When TaSrN2 in R-3m is calculated with PET-OMat-S (machine-learned potential), the V/N is 13.4 Å³ per atom.
We ran r2SCAN meta-GGA on Ti8Al2BiSb in P-1 and found that its DOS within ~0.4 eV of E_F is 0.814 states/eV per atom, its maximum zone-centre phonon frequency ω_max of the modelled cell is 316.0 cm⁻¹ and its mixing energy relative to Ti4AlSb and Ti4AlBi in the C2/m structure is 1.586 meV atom⁻¹.
When CrNbC2 in P4/mmm is calculated with r2SCAN+rVV10, the V/N is 10.4 Å³ per atom.
We ran OFR2 on NiHf3 in P4/mmm and found that its V/N is 18.3 Å³ per atom.